Simulation summary

When Cl-covered AlN(101̄0) at a coverage of 4.3 Cl atoms/nm², starting from the clean surface (0.93 nm² surface cell) is calculated with r2SCAN+rVV10 (remark: a rebuilt layer, which a real surface needn't reach), the number of cleaved back bonds in the supercell is 4.

We ran r2SCAN+rVV10 on initially bare (100)-oriented MgO after a surface uptake of 0.7 × 10¹⁴ HCl/cm² (1.41 nm² surface cell) and found that its number of cleaved back bonds in the supercell is 0.0.